Calculated properties

When the step in which adsorbed CH<sub>2</sub>C(C)C(C)CH<sub>2</sub>O and adsorbed O react to give adsorbed CH<sub>2</sub>C(C)C(C)CHO and adsorbed OH on Ru(0001) is calculated with harmonic transition-state theory on optB88-vdW//rev-vdW-DF2 (remark: the same calculation in rev-vdW-DF2 missed its lab check on barriers), the log10 of the forward rate constant in site⁻¹ s⁻¹ at 200 °C and unit coverages is -4.5, the log10 of the forward rate constant in site⁻¹ s⁻¹ at 300 °C and unit coverages is -1.3, the log10 of the forward rate constant in site⁻¹ s⁻¹ at 400 °C and unit coverages is 0.9 and the base-10 logarithm of the per-site reverse rate constant in s⁻¹ at 300 °C and unit coverages is 2.2.